Task: estimate the DFT (PBEsol) result for antiperovskite SnYb3O in Pm-3m.
Answer: f-electron excitation energy to the unoccupied bands in the Hubbard-I approximation 0.6 eV

Q: What does DFT (PBEsol) give for InAu2Np in Fm-3m?
A: The f-electron excitation energy to the unoccupied bands in the Hubbard-I approximation is 0.9 eV.